DFT results

| crystal | symmetry | system | theory | mean outward NN displacement Δr around the defect [Å] | maximum host-atom displacement Δr_max [Å] |
|---|---|---|---|---|---|
| Nb2V5Mo5 | C2/m | neutral Mo-on-Nb antisite, 36-atom cell | DFT (r2SCAN) | -0.020 | 0.045 |
| trigonal Hf6IrSb2 | P31m | neutral V_{Hf} (13-fold site), 27-atom supercell | DFT (r2SCAN) | -0.004 | 0.119 |